Simulation summary

## pristine W(110), reaction MoO2(acac)2 → C10H13MoO6* + H* (by C-H scission; MoO2(acac)2 = bis(acetylacetonato)dioxomolybdenum) at a full inhibitor layer of acetylacetone (enol) (bound by Hacac → C5H7O2* + ½ H2; 2.7 per nm²), 10 Pa gas pressure, 1.48 nm² cell
transition-state theory on optB88-vdW//r²SCAN+rVV10 results
remark: not checked against measurements; assumes that the H is carried off; with estimated vibrations
log10(r_net / s⁻¹) per site at 150 °C, competing reactions neglected: -9.9
log10(r_net / s⁻¹) per site at 250 °C, competing reactions neglected: -9.2
log10(r_net / s⁻¹) per site at 350 °C, competing reactions neglected: -8.6

## amorphous HfO₂ slab terminated by 6.7 F per nm², reaction [C4H9S]* + MoCl5 → Cl* + [C4H9S]MoCl4 at a full inhibitor layer of butanethiol (bound by BuSH + F* → C4H9S* + HF; 4.2 per nm²), 1.19 nm² of surface per supercell
rev-vdW-DF2//r²SCAN+rVV10 results
remark: not checked against measurements; one patch of a glass that a learned potential made; the slab has a lower form
final-state energy with products adsorbed, relative to reactants at infinite separation: -1.22 eV
energy of the separated products relative to the separated reactants: -0.63 eV

## pristine Cu(111), HfCl4 adsorbed on a full inhibitor layer of CF3C2H4SH (bound by CF3C2H4SH → C3H4SF3* + ½ H2; 6.1 per nm²), less one molecule per cell,, 1.48 nm² of surface per supercell
r²SCAN+rVV10 results
remark: the reference layer relaxed to a lower form
closest Cl···H contact, Cl of the molecule to H of an inhibitor: 2.79 angstrom
h(Hf) of the precursor above the uppermost heavy atom of the unperturbed layer: 1.9 angstrom
net QTAIM (Bader) charge of the adsorbed species: 0.04 e

## Ru(0001), with a quarter layer of O in hcp hollows (2×2), reaction MoO2Cl2 → MoO2Cl* + Cl* at a full inhibitor layer of butanethiol (bound by BuSH → C4H9S* + ½ H2; 5.7 per nm²), 1.76 nm² cell
rev-vdW-DF2//r²SCAN+rVV10 results
remark: not checked against measurements; the inhibitors move aside, over an unknown barrier
final-state energy with products adsorbed, relative to reactants at infinite separation: 1.00 eV